Simulation summary

Crystal; Space group; Functional; Remark; Result
C13H11ClN2OPt; P-1; r²SCAN+rVV10; -; "CB effective mass me* at 10° from the a* direction 2.3 m_e; me* (15° from [01−1]) 4.2 m_e; electron effective mass me* (22° off the b-axis) 20 m_e"
Ba3GdLuS6; R-3c; r²SCAN+rVV10; -; "in-plane (ab) electron effective mass 6.5 m_e; effective mass of electrons along the crystallographic c axis 0.36 m_e"
triclinic C18H26Mo4N6O14; P-1, triclinic; r²SCAN+rVV10; -; electron mass parallel to the a-axis 1.2 m_e
monoclinic AgHg(SO4)2; C2/m, monoclinic; r2SCAN; -; "conduction-band effective mass along b 2.6 m_e; me* (19° from [101]) 17 m_e; me* (11° from [10−1]) 33 m_e"
tetragonal Cs2AgNpO6; I4/mmm, tetragonal; r2SCAN; Its Ag is formally divalent, but has no moment here. Opposed spins weren't tried, and may lie lower and have a far wider gap, so this state and its values may be false; in-plane (ab) electron effective mass 0.90 m_e
triclinic CuInIBr3; P1, triclinic; r²SCAN+rVV10; -; "me* (2° from [110]) 0.34 m_e; me* (20° from [1−10]) 0.45 m_e; me* (16° from [01−1]) 0.48 m_e"
tetragonal Cs2InV2F7; I4/mmm, tetragonal; r²SCAN+U; -; in-plane (ab) electron effective mass 0.48 m_e
orthorhombic SrLaAuSe2S; Cmcm, orthorhombic; r²SCAN+rVV10; -; "electron mass parallel to the a-axis 0.25 m_e; conduction-band effective mass along b 0.29 m_e; effective mass of electrons along the crystallographic c axis 0.31 m_e"